{"formula": "interstitial O in amorphous In-Ga-Zn oxide (In:Ga:Zn = 1:3:6)", "case": "at a site where it rests at charge 0 as a peroxide ion, with O bonded to Ga at 1.94 Å, Ga at 1.97 Å, Zn at 2.35 Å, and O bonded to Zn at 2.06 Å, Zn at 2.32 Å, Zn at 2.49 Å", "xc": "r²SCAN", "remark": "a learned potential made the glass; not checked against measurements, and a related check on crystals missed; the RPA puts such levels lower in energy; one site in one model; the holes would rather be in the valence band", "transition level ε(0/2-) measured down from the CBM [eV]": 1.22}
{"formula": "O_i in amorphous InGaZnO₄ generated with a cooling rate of 270 K/ps", "case": "site forming a peroxide in charge state 0, one O bonded to Ga (1.95 Å) and Zn (2.02 Å), the other to Zn (1.95 Å) and In (2.15 Å)", "xc": "DD-PBE0", "remark": "a learned potential made the glass; not checked against measurements, and a related check on crystals missed; one site in one model", "transition level ε(0/2-) measured down from the CBM [eV]": 1.40, "transition level ε(0/2-) measured from the VBM [eV]": 2.10}
{"formula": "molecular O₂ at an interstitial site in a-In-Ga-O (In:Ga atomic ratio 3:1)", "case": "site beside a cavity, triplet O₂ when q = 0, metal-bonded through only one O, O–In bond length 2.49 Å", "xc": "HSE06 (relaxed in HSE06)", "remark": "a learned potential made the glass; not checked against measurements, and a related check on crystals missed; one site in one model", "transition level ε(0/2-) measured down from the CBM [eV]": 0.13, "transition level ε(0/1-) measured down from the CBM [eV]": 0.30, "transition level ε(1-/2-) measured down from the CBM [eV]": -0.04}
{"formula": "interstitial oxygen in amorphous indium zinc oxide (In:Zn = 5:1)", "case": "O_a–O_b peroxo species when q = 0, r(O_a–In) = 2.11, 2.27 Å, r(O_b–Zn) = 2.15 Å, r(O_b–In) = 2.23, 2.23 Å", "xc": "r²SCAN", "remark": "a learned potential made the glass; not checked against measurements, and a related check on crystals missed; the RPA puts such levels lower in energy; one site in one model", "transition level ε(0/2-) measured down from the CBM [eV]": 0.25}